| Formula | Space group | System | Theory | Electron affinity χ [eV] |
|---|---|---|---|---|
| K2CaSn2S4 | C2/m | (010) slab, slab thickness = 8.1 Å | r²SCAN+rVV10 | 3.17 |
| CaHSBr | P63mc | (11-20) slab, slab thickness = 10.8 Å | DFT-HSE06 | 1.81 |
| AgCdGaTe3 | Cm | (010) slab, slab thickness = 4.4 Å | rMS-RPBEl | 3.16 |
| Na2TlAs | P21/m | (010) slab, slab thickness = 9.1 Å | optPBE-vdW | 3.16 |